{"compound": "GaN(10-10) with each surface Ga terminated by one F and each surface N by one H", "system": "etch step *GaF + *NH + HCl(g) → *GaF-Cl + *NH-H (HCl splitting its H-Cl bond over GaF and NH), cell area 0.99 nm²", "method": "r2SCAN+rVV10", "Ga-Cl distance at the transition state (a bond that the reaction forms) [Å]": 2.54, "N-H distance at the transition state (a bond that the reaction forms) [Å]": 1.23, "scissile Cl–H bond length in the transition structure [Å]": 1.59, "TS imaginary frequency (lower bound) [1/cm]": 502}